First-principles data

At the PET-OMat-S (machine-learned potential) level, a Ca3ZnAl3Sn2(10-10) slab (P-62m, No. 189) (6.3 Å film) shows a surface energy of 0.73 J/m2. At the TM level, a CaPt4Ge2(001) slab (P42/mnm, No. 136) (9.8 Å film) (remark: doubtful: it includes the strain energy of another functional's geometry) shows a surface energy of 1.70 J/m2. At the PET-MAD-S 1.6 (machine-learned potential) level, the (11-20) surface of Sc2NS (P63/mmc) (6.6 Å film) shows a surface energy of 1.75 J/m2. At the HSE06 level, a Pd8InSn2(001) slab (Immm, No. 71) (18.2 Å film) (remark: doubtful: it includes the strain energy of another functional's geometry) shows a surface energy of 1.34 J/m2. According to rev-vdW-DF2, a Hf3Ru2Ir(101) slab (P4/mmm, No. 123) (9.2 Å film) (remark: doubtful: it includes the strain energy of another functional's geometry) has a surface energy of 2.74 J/m2. At the LDA level, a VW2Si6(001) slab (C222, No. 21) (19.3 Å film) (remark: doubtful: it includes the strain energy of another functional's geometry) shows a surface energy of 2.45 J/m2. According to HSE06, the (001) surface of In2Al (C2/c) (11.1 Å film) (remark: doubtful: it includes the strain energy of another functional's geometry) has a surface energy of 0.50 J/m2. At the HSE06 level, an ordered Rb0.6Li0.4I(010) slab (Immm, No. 71) (6.1 Å film) shows a surface energy of 0.08 J/m2. At the WC level, an ordered In0.5Ga0.5P(11-20) slab (R-3m, No. 166) (4.0 Å film) (remark: doubtful: it includes the strain energy of another functional's geometry) shows a surface energy of 0.69 J/m2. According to HSE06, the (110) surface of In5S7 (C2/m) (10.8 Å film) (remark: doubtful: it includes the strain energy of another functional's geometry) has a surface energy of 0.30 J/m2. At the LDA level, a NaCrSe2(11-20) slab (R3m, No. 160) (5.6 Å film) (remark: doubtful: it includes the strain energy of another functional's geometry) shows a surface energy of 0.85 J/m2. According to r²SCAN, a strontium orthosilicate(010) slab (Fddd, No. 70) (7.6 Å film) has a surface energy of 1.25 J/m2. At the SevenNet-0 (machine-learned potential) level, a Mg2Au9(001) slab (C2/m, No. 12) (12.4 Å film) shows a surface energy of 0.79 J/m2. According to r2SCAN+D3(BJ), the (100) surface of IrSbS (Pca21) (12.1 Å film) has a surface energy of 1.60 J/m2. According to HSE06, an InGa2B2P5(11-20) slab (R3m, No. 160) (5.4 Å film) (remark: doubtful: the cells may differ in a second way, such as a distortion that only some of them made, so their differences needn't come from the stated change) has a surface energy of 0.47 J/m2. According to WC, a lutetium(III) telluride(010) slab (Fddd, No. 70) (11.9 Å film) (remark: doubtful: it includes the strain energy of another functional's geometry) has a surface energy of 0.47 J/m2. According to r²SCAN, the (10-10) surface of CaAu2In (P63/mmc) (4.1 Å film) has a surface energy of 0.99 J/m2. According to PBEsol, a Sc2SnN(11-20) slab (R-3m, No. 166) (6.5 Å film) has a surface energy of 1.63 J/m2. According to PBEsol, a TaV2Ge6(001) slab (C222, No. 21) (19.8 Å film) has a surface energy of 1.77 J/m2. According to r²SCAN, the (110) surface of BaPtPdAl2 (Cmme) (8.9 Å film) has a surface energy of 0.87 J/m2. According to PET-OMat-S (machine-learned potential), a NiBi2O6(001) slab (P42/mnm, No. 136) (4.9 Å film) has a surface energy of 1.55 J/m2. At the r2SCAN+SOC level, a Zr3Ir2RhGa3(10-10) slab (P-62m, No. 189) (18.6 Å film) (remark: doubtful: it includes the strain energy of another functional's geometry) shows a surface energy of 2.21 J/m2. According to PET-MAD-S 1.6 (machine-learned potential), a BaZn2AlSn(100) slab (I4mm, No. 107) (6.9 Å film) has a surface energy of 0.78 J/m2. According to r²SCAN, the (010) surface of CsHIF7 (P-1) (15.5 Å film) has a surface energy of 0.17 J/m2. At the SevenNet-0+D3(BJ) (machine-learned potential) level, the (001) surface of MgCdO2 (Pmmn) (12.8 Å film) shows a surface energy of 1.48 J/m2. According to r2SCAN+SOC, a PtAu3In2(100) slab (C2/m, No. 12) (12.7 Å film) (remark: doubtful: it includes the strain energy of another functional's geometry) has a surface energy of 0.94 J/m2. According to r2SCAN+D3(BJ)-ATM, a La2PdO2(100) slab (I4/mmm, No. 139) (7.9 Å film) has a surface energy of 0.89 J/m2. According to PBEsol, a CoAg3Zn4(110) slab (P4/mmm, No. 123) (8.0 Å film) has a surface energy of 1.39 J/m2. At the SevenNet-0 (machine-learned potential) level, a CoNi2Sn4(001) slab (C2/m, No. 12) (10.0 Å film) shows a surface energy of 0.63 J/m2. At the PBEsol level, a Ca2MgAu(110) slab (P4/mmm, No. 123) (10.2 Å film) shows a surface energy of 0.66 J/m2. According to MACE-MPA-0 (machine-learned potential), an Y3PtAl3Ge2(10-10) slab (P-62m, No. 189) (6.0 Å film) has a surface energy of 1.15 J/m2. According to HSE06, a Nb2Ni(100) slab (I4/mcm, No. 140) (12.3 Å film) (remark: doubtful: it includes the strain energy of another functional's geometry) has a surface energy of 2.62 J/m2.